Computed values

At the PBEsol on r²SCAN geometries level, iron diffusion by exchange with a vacancy in HfN (space group Fm-3m, No. 225) (on Hf's site, paired with a vacancy of Hf, rich limits set by the pure elements or spontaneous vacancies, ignoring other compounds) (remark: the same calculation in r2SCAN missed its lab check; diffusion in real samples may be far faster) shows a diffusion activation energy at the equilibrium vacancy concentration under Hf-rich conditions of 5.01 eV and a diffusion activation energy at the equilibrium vacancy concentration under N-rich conditions of 3.12 eV.
According to HISS, F on O's site in amorphous In-Ga-Zn oxide (In:Ga:Zn = 2:3:1) (at an O site originally bonded to Ga at 1.86 Å, Zn at 2.05 Å, In at 2.10 Å, In at 2.30 Å) (remark: a learned potential made the glass; not checked against measurements; one site in one model; one of its charges may have a lower form) has an E_CBM - E(+/−) of -1.08 eV.
According to r2SCAN meta-GGA, vanadium on the tin site in rutile SnO2 (space group P42/mnm, No. 136) (net spin 1 μB at charge 0 and 2 μB at charge -1) (remark: one charge would lose its carrier to a band; from an extrapolated curve; such barriers missed their lab check, and real ones can be far lower) has an electron capture barrier from Marcus theory (initial charge state 0) of 0.54 eV and a Marcus-theory energy barrier to hole capture, initial charge -1 of 0.98 eV.
According to harmonic transition-state theory on rev-vdW-DF2, the dissociation of adsorbed HCOOH into adsorbed HCOO and H on F-precovered Ir(211) (12.8 F atoms per nm²) (1.09 nm² cell) (remark: this method missed its lab check on clean surfaces' barriers; the barrier may be too high, as the path starts above the reactants' lowest state; the layer rearranges into a higher form than its reference, and a lower one may exist) has a log10 of the forward rate constant in s⁻¹ at 200 °C of -5.9, a log10 of the forward rate constant in s⁻¹ at 300 °C of -2.7, a log10 of the forward rate constant in s⁻¹ at 400 °C of -0.3, a log10 of the reverse reaction rate per site in s⁻¹ at unit coverages and 300 °C of 3.8 and a log10 of the reactive sticking probability at 300 °C, assuming no blocking by the layer of -10.3.
At the r2SCAN meta-GGA level, migration of magnesium in the plane of the coincidence interface between Rh(111) and the N-terminated (111) face of TiN (matched at 16:13 surface cells, rotated by 13.9°, TiN strained by -0.4% and -0.4%) (remark: this method missed its lab check; an idealized interface) shows an E_m of the Mg–vacancy complex on Rh sites, ∥ [-101] of 1.95 eV and an E_m of the Mg–vacancy complex on Rh sites, ∥ [1-21] of 1.95 eV.
According to r²SCAN+rVV10, Zn0.67Mg0.33O (wurtzite), Ga content 8.33% of cation sites, compensating cation vacancies 4.17% of cation sites (stress-free, one quasi-random Zn26Mg16Ga4O48 cell, single domain) (remark: this method missed its lab check) has a piezoelectric modulus d33 of 28.6 pm/V, a piezoelectric modulus d31 of -11.3 pm/V, a piezoelectric modulus d15 of -10.8 pm/V and a d33,f with in-plane substrate clamping, along c of 12.80 pm/V.
According to HISS, an O vacancy near the interface of HfO2/SiO2 on Si0.5Ge0.5(001) strained to Si (0.3 Å into the Si0.5Ge0.5 from interface 1, the upper (001) face of Si0.5Ge0.5 against SiO2, total charge +1, reaction: Si-H-Si → Si-Si + H on a nearby anion) (remark: one path at one site in one model; not checked against measurements) has an E_a (forward) of 2.40 eV.
At the HSE06 hybrid DFT level, oxygen vacancy (V_O) in amorphous indium lanthanum oxide with In:La = 5:1 (mean over 4 sites with 4 In around the O site, Fermi level at the conduction band minimum, against ½O2) (remark: a learned potential made the glass; not checked against measurements; some of its traps are shallow in r2SCAN, and may ionise in a larger cell; at some sites another trap is over 1 eV lower) shows a defect formation energy E^f[X^q] for q = 0 of 3.26 eV.